At the WC level, Rb₂PdBrCl₂I (space group Amm2, No. 38) (remark: doubtful: it includes the strain energy of another functional's geometry) shows a ΔE_f of -1.31 eV atom⁻¹.

At the HSE06 level, HfIrCuIn (space group F-43m) (remark: doubtful: it includes the strain energy of another functional's geometry) shows a ΔE_f of -0.55 eV atom⁻¹.